Calculated properties

Within r2SCAN, Ta2NiGe (tantalum nickel germanide) (space group P21/m) is found to have a shortest nearest-neighbor distance of 2.318 Å. the (010) Cd5Se3Te2 surface (space group R3m) (film thickness 6.6 Å) was studied in SOGGA, where its ionization energy equals 5.42 eV.